## tetragonal Al2 As2 In1 P1 [I-4m2, #119]
GGA-PBEsol results
remark: doubtful
mean electronic relative permittivity: 10.40
mean lattice thermal conductivity at 300 K: 16.29 W/(m K)
lattice thermal conductivity across the c axis at 300 K: 19.41 W/(m K)
mean lattice thermal conductivity at 300 K with a single isotope of each element: 16.31 W/(m K)
long-wavelength refractive index (mean over directions): 3.225

## tetragonal As1 Cl1 F4 Fr2 O1 [I4mm, #107]
GGA-PBEsol results
mean electronic relative permittivity: 2.417
long-wavelength refractive index (mean over directions): 1.555
birefringence (extraordinary less ordinary index): 0.016

## Zn5In2S8 [I-4m2]
GGA-PBEsol results
mean electronic relative permittivity: 6.378
long-wavelength refractive index (mean over directions): 2.526
birefringence (extraordinary less ordinary index): -0.001

## tetragonal B2 In1 N4 Sc1 [I-42m, #121]
LDA results
mean electronic relative permittivity: 7.740
long-wavelength refractive index (mean over directions): 2.782
birefringence (extraordinary less ordinary index): 0.410

## orthorhombic Br4 Cs1 Cu2 Li1 [I222, #23]
LDA results
mean electronic relative permittivity: 3.245
long-wavelength refractive index (mean over directions): 1.801

## monoclinic Ba6 Bi3 Br2 I1 [C2/m, #12]
GGA-PBEsol results
remark: doubtful
mean electronic relative permittivity: 8.110
long-wavelength refractive index (mean over directions): 2.848

## Cs2GeF2Cl4 [I4/mmm], at 2 GPa
r²SCAN results
mean electronic relative permittivity: 2.666
long-wavelength refractive index (mean over directions): 1.633
birefringence (extraordinary less ordinary index): -0.065

## CaPbCdO2ICl [Cm]
r²SCAN results
mean electronic relative permittivity: 4.335
long-wavelength refractive index (mean over directions): 2.082

## orthorhombic Hf1 O3 Zn1 [Pnma, #62]
r2SCAN+D3(BJ) results
mean electronic relative permittivity: 4.596
long-wavelength refractive index (mean over directions): 2.144

## hexagonal Br1 F2 Na1 [P6_3/mmc, #194], uniaxial strain ε = -1.5% along [0001]
AM05 results
mean electronic relative permittivity: 2.424
long-wavelength refractive index (mean over directions): 1.557
birefringence (extraordinary less ordinary index): 0.264

## orthorhombic Be2 Cd2 Se1 Te3 [Amm2, #38]
GGA-PBEsol results
remark: doubtful
mean electronic relative permittivity: 8.111
long-wavelength refractive index (mean over directions): 2.848

## Cs2Au2Te5Se [C2]
r²SCAN results
remark: doubtful
mean electronic relative permittivity: 8.557
long-wavelength refractive index (mean over directions): 2.925